Simulation summary

GGA-PBE gives OsTh (211) [Pm-3m] a work function of 3.03 eV.